Simulation summary

With DFT-LDA, we obtain for ZnSn [Pbca] a heat of formation of 0.18 eV/atom.

Calculations on HfTaAlC [P-3m1] (P-3m1 order with 17% unlike pairs) with GGA-PBEsol (remark: doubtful: it includes the strain energy of another functional's geometry) yield a heat of formation of -0.72 eV/atom.

With GGA-PBEsol, we obtain for HfZrS4 [P-4m2] a calculated minimum direct energy gap of 0.757 eV.

With PET-OMat-S (machine-learned potential), we obtain for MoPt2-type VNi₂ a heat of formation of -0.23 eV/atom.

Calculations on Rb₅CuSe₃ [P6̄2m] (+1% biaxial strain in the (11-20) plane) with GGA-PBE yield a wavenumber of the lowest-lying optical phonon at the Brillouin zone centre (negative if imaginary) of 25.91 cm⁻¹.

Calculations on Ta₂Nb₄C₃ [P3̄m1] with GGA-PBE (remark: doubtful) yield a DOS within ~0.2 eV of E_F of 0.330 states/eV per atom.

With GGA-PBE, we obtain for Cu₂BiSb [P6̄m2] (-3% biaxial strain in the (0001) plane) a V/N of 20.2 Å^3/atom.

Calculations on ordered IrNiSi₀.₅Ge₁.₅ [Pm] (at 16 GPa) with GGA-PBE (remark: doubtful: the k-mesh, or the interpolation on it, may be too coarse) yield a DOS within ~0.2 eV of E_F of 0.369 states/eV per atom.

With PET-OMat-S (machine-learned potential), we obtain for Ru2PtNi [P3m1] a V/N of 13.6 Å^3/atom.

With GGA-PBEsol, we obtain for GdYPt₂Sn₂ [R3m] (on the lattice of GdYPt2Bi2) a DOS within ~0.2 eV of E_F of 1.130 states/eV per atom, a spin polarisation of the electronic states near the Fermi level of -11.73 % and a max. atomic spin moment m_s of 6.860 μB.

Calculations on InGaAsSb [Pmm2] (+0.75% biaxial strain in the (001) plane) with GGA-PBEsol yield a wavenumber of the lowest-lying optical phonon at the Brillouin zone centre (negative if imaginary) of 48.21 cm⁻¹.

With r²SCAN, we obtain for BiSbSe3 [R3m] (at 8 GPa) a V/N of 23.8 Å^3/atom.

With SevenNet-0 (machine-learned potential), we obtain for zinc blende boron phosphide [F4̄3m] a hardness (Vickers, empirical estimate) of 10.48 GPa, an isotropic aggregate V_P of 9.645 km s⁻¹, a polycrystalline shear wave velocity of 4.824 km s⁻¹ and a Debye temperature from elastic constants of 711.0 K. In experiments on it, the Knoop hardness is 31.38 GPa (100 g load) and the Debye temperature is 985 K.

With GGA-PBE, we obtain for CuTa [Cmcm] (remark: doubtful: it includes the strain energy of another functional's geometry) a heat of formation of 0.13 eV/atom.

With PET-OMat-S (machine-learned potential), we obtain for TaWC₂ [R3̄m] (+1.6% uniaxial strain along [1-100]) an elastic strain energy of 3.658 meV per atom and a uniaxial stress (tension positive) of 6.512 GPa.

Calculations on Ge3Si [P3m1] with GW (G0W0 from PBE) (remark: doubtful: the step to a band edge, which was taken from another method's bands, may not hold here) yield a calculated E_g of 0.69 eV.

With DFT-LDA, we obtain for PtCu₃Sn₄ [P2/m] a heat of formation of -0.12 eV/atom.

Calculations on NaO [Immm] (-2.4% biaxial strain in the (010) plane) with PET-MAD-S 1.6+D3(BJ) (machine-learned potential) yield an elastic strain energy of 5.297 meV per atom and a ⟨σ_∥⟩ (tension positive) of -2.904 GPa.

With PBE+D3, we obtain for cupric oxide [P4₂/mmc] a calculated E_g of 0.00 eV.

Calculations on SnHfO₄ [Pnc2] with HSE06@PBE yield a calculated minimum direct energy gap of 4.806 eV.

Calculations on CaGa₂ [P6₃/mmc] (-1% biaxial strain in the (0001) plane) with r²SCAN (remark: without LO-TO splitting) yield a highest-frequency Γ mode without LO–TO splitting of 241 cm⁻¹.

With rev-vdW-DF2, we obtain for nickel bromide [R3̄m] an a of 3.647 Å, a unit cell dimension c of 18.18 Å, a density of 5.199 g cm⁻³ and an average nearest-neighbor distance of 2.533 Å. In experiments on NiBr2 (R-3m), a = 3.708 Å (CdCl2 type) and the density is 5.098 g/cm³ (trigonal).

Calculations on Ba₂Bi₂O₂Se₃ [C2/m] (-1.5% uniaxial strain along [010]) with GGA-PBE (remark: doubtful: the result may have an error that comes from the set-up or the analysis) yield a CBM effective mass of 0.35 mₑ.

Calculations on ordered Ba₀.₅Sr₀.₅TiO₃ [P4/mmm] with GGA-PBE yield a V/N of 12.6 Å^3/atom.

With MACE-MPA-0 (machine-learned potential), we obtain for PbSiGe₂ [P3m1] a V/N of 26.5 Å^3/atom.

With HSE06@PBE, we obtain for rutile HfO2 [P42/mnm] a calculated E_g of 5.82 eV. Measurements on HfO2 (phase not stated) find a band gap of 5.8 eV (approximate).

With PET-MAD-S 1.6 (machine-learned potential), we obtain for Hf₂CN [Pmmn] (-1.6% biaxial strain in the (100) plane) a V/N of 11.8 Å^3/atom.

With SevenNet-0 (machine-learned potential), we obtain for monoclinic cobalt diantimonide [P2₁/c] (-1.2% uniaxial strain along [100]) an elastic strain energy of 0.669 meV per atom and a uniaxial stress (tension positive) of -0.873 GPa.

Calculations on Hf3ZrS8 [P2/m] with PBE+D3(BJ) yield a V/N of 21.6 Å^3/atom.

Calculations on CuHFCl [R3m] (+2% biaxial strain in the (0001) plane, other dimensions held) with PBE+D3(BJ) (remark: doubtful) yield a harmonic average of the effective mass of holes over crystal directions of 0.873 mₑ.

Calculations on TaMo [Cmmm] with GGA-PBEsol yield a V/N of 16.4 Å^3/atom.

Calculations on IrCo2Ni [P3m1] with PET-OMat-S (machine-learned potential) yield a heat of formation of 0.05 eV/atom.